At the DFT-PBEsol level, AgAuBa₂O₄ (space group C2/m) shows a volume of 17 Å³/atom.
At the DFT-PBEsol level, LiPd₄Sc₃ (space group Im3̄m) shows a bulk modulus of 111 GPa.